When As substituting for Ge (site 1 of 13) in SnGe13C2 [Cm] (1 in 39) is calculated with DFT-r2SCAN, the DOS within ~0.4 eV of EF is 0.172 states/eV per atom.

We ran DFT-r2SCAN on a neutral Ag interstitial in Mg4La2RhAg [Amm2] (32-atom cell) (remark: doubtful: a label or description may not fit the structure that was computed) and found that its DOS within ~0.4 eV of EF is 0.546 states/eV per atom.

We ran DFT (LDA) on neutral hafnium on the zinc site (Hf_{Zn}) (site 3 of 4) in monoclinic HfNbZn₈Zr₂ [Cm] (cell size N_atoms = 36) and found that its DOS within ~0.4 eV of EF is 0.864 states/eV per atom.

When monoclinic Hf₂O₈TiW [C2] is calculated with DFT-HSE06, the DOS within ~0.4 eV of EF is 0.061 states/eV per atom, the spin polarisation near the Fermi level is 96.99 % and the maximum atom-resolved spin moment is 0.683 μ_B.

When a neutral cobalt vacancy defect (Vac_{Co}) in monoclinic Co₂Ni₅Pt₅ [C2/m] (cell size N_atoms = 36) is calculated with DFT-r2SCAN, the DOS within ~0.4 eV of EF is 0.944 states/eV per atom, the spin polarisation near the Fermi level is -61.49 %, the net spin magnetic moment per cell is 29.01 μ_B and the maximum atom-resolved spin moment is 2.256 μ_B.

When cubic NbRh₃ [Pm-3m] is calculated with DFT (LDA), the DOS within ~0.4 eV of EF is 0.645 states/eV per atom.

When a neutral Ni-on-Si antisite (site 2 of 2) in RuCoNi2Si8 [I4/mmm] (24-atom cell) is calculated with DFT-HSE06, the DOS within ~0.4 eV of EF is 0.279 states/eV per atom.

We ran DFT-HSE06 on Ti substituting for Zr (3-fold site) in Zr3AlC2 MAX phase [P63/mmc] (1 in 24) and found that its DOS within ~0.4 eV of EF is 0.219 states/eV per atom.

We ran DFT-PBEsol on orthorhombic CCr₄Cu₂N [Pmm2] (remark: doubtful: the average over energy may be far from the value at the Fermi level itself, and can even change the other way) and found that its DOS within ~0.4 eV of EF is 0.808 states/eV per atom.

We ran DFT-HSE06 on a (0 0 1)-oriented surface of monoclinic As₂Rh₂Sr [P2₁/c] (t_film = 12.6 Å) and found that its DOS within ~0.4 eV of EF is 0.254 states/eV per atom.

When hexagonal LaNbSi₃ [P6₃/mmc] is calculated with DFT-HSE06, the DOS within ~0.4 eV of EF is 0.327 states/eV per atom.

We ran DFT (LDA) on a neutral Al vacancy (14-fold site) in RuRh2Al3 [P4/mmm] (24-atom cell) and found that its DOS within ~0.4 eV of EF is 0.521 states/eV per atom.

When a neutral Sr-on-Ba antisite in BaSrAl4 [F-43m] (24-atom cell) is calculated with LAK, the DOS within ~0.4 eV of EF is 0.469 states/eV per atom.

We ran HSEsol on a neutral As vacancy (next to 3 Al, 1 As and 1 In) in InAlAs2 [Amm2] (48-atom cell) and found that its DOS within ~0.4 eV of EF is 0.255 states/eV per atom.

When neutral scandium on the zirconium site (Sc_{Zr}) in tetragonal ScSiZr [P4/nmm] (cell size N_atoms = 24) is calculated with HSE03, the DOS within ~0.4 eV of EF is 0.554 states/eV per atom.

We ran DFT-r2SCAN on a neutral Pt vacancy (site 2 of 3) in Pt5Cu3 [R-3m] (32-atom cell) and found that its DOS within ~0.4 eV of EF is 0.661 states/eV per atom.

We ran DFT-PBEsol on a cobalt atom occupying a ruthenium lattice site (Co_{Ru}) (next to 8 Al, 2 Ni and 4 Ru) in tetragonal Al₇Ni₂Ru₅ [P4/mmm] (Co doping level: 10%) and found that its DOS within ~0.4 eV of EF is 0.538 states/eV per atom.

When neutral xenon at an interstitial site (Xeᵢ) in tetragonal CaSbSc [P4/nmm] (cell size N_atoms = 24) is calculated with WC, the DOS within ~0.4 eV of EF is 0.957 states/eV per atom.

We ran DFT-PBEsol on a germanium atom occupying an indium lattice site (Ge_{In}) in L12 InPt₃ (sublattice concentration 1/8) and found that its DOS within ~0.4 eV of EF is 0.648 states/eV per atom.

When AgZn7Ga4 [P-3m1] is calculated with HSE03, the DOS within ~0.4 eV of EF is 0.279 states/eV per atom.

We ran DFT-PBEsol on tetragonal P₃Pd₄Sr₂ [I-4m2] and found that its DOS within ~0.4 eV of EF is 0.440 states/eV per atom.

When tetragonal AlTa₂ [I4₁/amd] is calculated with DFT-HSE06, the DOS within ~0.4 eV of EF is 0.378 states/eV per atom.

When a neutral zirconium vacancy defect (Vac_{Zr}) (site 1 of 5) in monoclinic C₃Hf₂N₄Zr₅ [Cm] (cell size N_atoms = 42) is calculated with HISS, the DOS within ~0.4 eV of EF is 0.168 states/eV per atom.

When an iron atom occupying a copper lattice site (Fe_{Cu}) (next to 4 Ag and 8 Al) in orthorhombic AgAl₁₂Cu₃ [Fmmm] (sublattice concentration 1/6) is calculated with DFT-r2SCAN, the DOS within ~0.4 eV of EF is 0.316 states/eV per atom.